| compound | symmetry | theory | formation enthalpy [eV atom⁻¹] |
|---|---|---|---|
| PdAu2In6 | C2/c | PBEsol | -0.3 |